Computed values

Q: What does r2SCAN+rVV10 with HSE06 band edges give for the rhombohedral diyttrium carbide (10-14)/orthorhombic AlGaN2(010) [wurtzite (10-10)] contact (remark: this method failed a lab check: a barrier's change between two metals on one substrate)?
A: The electron barrier is 1.66 eV and the hole barrier is 2.72 eV.

Q: What does r2SCAN+rVV10 with HSE06 band edges give for Fm-3m Ag(110) on R-3m Sr2NI(10-14) (remark: this method failed a lab check: a barrier's change between two metals on one substrate)?
A: The electron barrier is 1.31 eV and the hole barrier is 1.48 eV.

Q: What does r2SCAN+rVV10 with HSE06 band edges give for P63/mmc MgMoN2(0001) on Pnma SrCaSi(100)?
A: The valence offset (film less substrate) is 0.623 eV and the conduction offset (film less substrate) is 1.06 eV.

Q: What does r2SCAN with hybrid band edges give for 4H-SiC with an a-Si0.5Zr0.5O1.45N0.36 overlayer (remark: a learned potential made the glass; this method failed a lab check: barrier for electrons)?
A: The electron barrier is 1.23 eV.

Q: What does r2SCAN give for an Os3Ni/a-Al2O3 gate stack (remark: a learned potential made the glass)?
A: The work function of the parted electrode is 4.71 eV and the unrelaxed work of separation is 1.61 J/m².

Q: What does r2SCAN give for the (11-1) surface of Fe8Co2Ga (space group No. 12)?
A: The surface energy is 2.53 J/m2.

Task: estimate the r2SCAN+rVV10 result for cubic sodium fluoride (100) on a tetragonal InGaSb2(001) [zincblende (100)] substrate.
Answer: work of separation 0.301 J/m², shortest distance across 2.11 Å and interface dipole -1.90 eV

Task: estimate the r2SCAN+rVV10 with HSE06 band edges result for beryllium(0001) bonded to lanthanum oxychloride (001) (matlockite structure).
Answer: electron barrier 2.74 eV

Q: What does r2SCAN+rVV10 give for P63/mcm Zr5Ge3(10-10) on F-43m YPtSb(110) (remark: this method failed a lab check: work of separation)?
A: The work of separation is 2.77 J/m².

Task: estimate the r2SCAN+rVV10 with HSE06 band edges result for cubic perovskite potassium magnesium hydride (100) on a kesterite-type CZTS(100) substrate.
Answer: valence offset (film less substrate) -1.05 eV and conduction offset (film less substrate) 1.24 eV

Q: What does r2SCAN+rVV10 with HSE06 band edges give for tetragonal InPS4(100) on a trigonal silica(10-10) substrate?
A: The valence offset (film less substrate) is 2.34 eV and the conduction offset (film less substrate) is -2.06 eV.

Task: estimate the r2SCAN+rVV10 with HSE06 band edges result for tetragonal manganese(II) fluoride (110) on an orthorhombic Ba2ZnAs2(010) substrate.
Answer: valence offset (film less substrate) -3.28 eV and conduction offset (film less substrate) 0.420 eV

Q: What does r2SCAN+rVV10 with HSE06 band edges give for chalcopyrite copper aluminum ditelluride (110) on a cubic Ca3SnO(110) substrate?
A: The valence offset (film less substrate) is -1.79 eV and the conduction offset (film less substrate) is 0.0778 eV.

Q: What does r2SCAN+rVV10 give for orthorhombic AuSn4(001) on a palmierite-type barium orthovanadate (0001) substrate?
A: The shortest distance across is 2.21 Å and the interface dipole is 2.43 eV.

Q: What does r2SCAN+rVV10 give for tetragonal tin(110) on a hexagonal NbAu2(11-20) substrate, coincidence cell 2?
A: The work of separation is 2.44 J/m², the shortest distance across is 2.70 Å and the contact potential is -0.565 eV.

Q: What does r2SCAN+rVV10 with HSE06 band edges give for cubic strontium oxide (100) on a rhombohedral zinc metatitanate (0001) substrate?
A: The valence offset (film less substrate) is 1.78 eV and the conduction offset (film less substrate) is 1.79 eV.